According to r2SCAN+rVV10, C15H15BrN4 (P21/m, monoclinic) has an electron effective mass me* along the b direction of 2.6 mₑ, an effective electron mass in the c direction of 14 mₑ and an effective electron mass along a* of 48 mₑ.
At the r2SCAN meta-GGA level, Ta2Pd3Pt4 (C2/m, monoclinic) shows an E_f of -0.62 eV atom⁻¹.
According to HSE06 hybrid DFT, C18H22I2N2O7 (C2) has a calculated Eg of 4.68 eV.
According to r2SCAN meta-GGA, BaMgRu2Ge2 (P4mm, tetragonal) has a Ba 5d partial density of states at the Fermi level per eV per Ba atom of 0.58, a Ru 4d partial density of states at the Fermi level per eV per Ru atom of 0.62, a Ge 4s partial density of states at the Fermi level per eV per Ge atom of 0.044 and a Ge 4p partial density of states at the Fermi level per eV per Ge atom of 0.32.
According to r2SCAN meta-GGA, Ta3Nb4W (P4/mmm) has an interband part of Im ε(ω) at a photon energy of 3 eV of 20 and an interband part of Im ε(ω) at a photon energy of 5 eV of 22.
At the r2SCAN meta-GGA level, La4IrAu2 (C2/m, monoclinic) shows a magnetization M of 0.11 μ_B/atom.
At the r2SCAN+U level, CaCo2(P2O7)2 (P1) shows a bulk-to-shear modulus ratio of 1.77, a longitudinal speed of sound of 6.60 km s⁻¹, a shear sound velocity of 3.75 km s⁻¹, a vm of 4.17 km s⁻¹, a Debye temperature (ΘD) of 545 K and a κL,min of 1.5 W/(m·K).
According to r2SCAN meta-GGA, TlInO3 (R-3, rhombohedral) has an electric field gradient (EFG) Vzz at thallium nuclei of 14.1 ×10²¹ V/m², a Tl-site field-gradient asymmetry parameter of 0.00, an electric field gradient (EFG) Vzz at indium nuclei of 4.22 ×10²¹ V/m², an In-site field-gradient asymmetry parameter of 0.00, a magnitude of the In quadrupole coupling constant of 78.7 MHz and a highest zero-field quadrupole resonance frequency of the In nuclei of 13.1 MHz.